DFT results

Compound & Space group & Functional & Wavelength (dip in reflectance) [nm] & Reflectance (dip in reflectance) [%] \\
\hline
AuSnTe$_{4}$ & P2/m & r²SCAN+rVV10 & 480 & 36 \\
AuLaSe & P4/nmm & r²SCAN+rVV10 & 570 & 27 \\
AmP & Fm$\bar{3}$m & r2SCAN & 540 & 28 \\
CuLa$_{2}$P$_{4}$Pt$_{3}$ & P$\bar{4}$m2 & r2SCAN & 570 & 39 \\
Rh$_{2}$TiY & P4/mmm & r2SCAN & 620 & 47 \\
BaZn2Ga & R-3m & r2SCAN & 460 & 46 \\
Sc3N2S & P-3m1 & r2SCAN & 510 & 12 \\
Mg$_{3}$Sb & I4/mmm & r2SCAN & 440 & 58 \\
Ag$_{2}$AuMg & I$\bar{4}$m2 & r2SCAN & 480 & 58 \\
H$_{6}$Rh$_{3}$Y & R32 & r2SCAN & 450 & 26 \\
CoFePtRh & I$\bar{4}$m2 & r2SCAN & 700 & 59 \\
As$_{2}$CaNiRh & P4/nmm & r2SCAN & 670 & 52 \\
CuLa$_{2}$Sb$_{4}$ & P$\bar{4}$m2 & r²SCAN+rVV10 & 440 & 39 \\
AgCaSb & P$\bar{6}$2m & r2SCAN & 420 & 48 \\
NiPtSc$_{2}$ & Fm$\bar{3}$m & r2SCAN & 460 & 27 \\
BaSr2Mg3 & P4/mmm & r2SCAN & 670 & 50 \\
AsLaO & P2$_{1}$/m & r2SCAN & 620 & 18 \\
AlHfZr$_{2}$ & P4/mmm & r2SCAN & 630 & 55 \\
Fe$_{2}$GaTa & Fm$\bar{3}$m & r2SCAN & 480 & 42 \\
CrCoRh4Ga2 & P4/mmm & r2SCAN & 420 & 49 \\
CNb$_{2}$Zn & P6$_{3}$/mmc & r2SCAN & 440 & 44 \\
S$_{6}$Ta$_{2}$Ti & C2/m & r²SCAN+rVV10 & 390 & 18 \\
Sc2Au4Al3 & Cmce & r2SCAN & 470 & 44 \\
AgMgY$_{2}$ & Fm$\bar{3}$m & r2SCAN & 480 & 38 \\